First-principles data

SrNa2SiTe4 in I222, orthorhombic, on the lattice of SrAg2SiTe4; DFT-PBEsol (remark: without LO-TO splitting); highest zone-center phonon: 373 cm-1
ScAgGa in P-6m2, hexagonal; PET-MAD-S 1.6 (machine-learned potential) (remark: without LO-TO splitting); highest zone-center phonon: 206 cm-1
ilmenite ZnSnO3; PET-MAD-S 1.6 (machine-learned potential) (remark: without LO-TO splitting); highest zone-center phonon: 632 cm-1
Fr3CsPt2H4 in Amm2, orthorhombic, +3% biaxial strain in the (100) plane, other dimensions held; DFT (r2SCAN) (remark: without LO-TO splitting); highest zone-center phonon: 1954 cm-1